Calculated properties

SCAN predicts that tetragonal Sn₂LaO₆ (space group I4̄2m) (remark: doubtful: it includes the strain energy of another functional's geometry) has a formation energy of -2.07 eV per atom.
r²SCAN gives neutral P_Al (site 2 of 3) in rhombohedral Al₃In₄P₇ (space group R3m) (42-atom cell) a mean outward shift of the defect site's first shell of neighbours of 0.033 Å and a largest shift of a host atom of 0.187 Å.
r²SCAN gives the (010) surface plane of orthorhombic MoTa₂Zr₂C₅ (space group Imm2) (9.0 Å film) a density of states within about 0.2 eV of the Fermi level of 0.310 states/eV per atom.
HSE gives monoclinic RhRu₅Ta₆ (space group C2/m) a density of states within about 0.4 eV of the Fermi level of 0.460 states/eV per atom.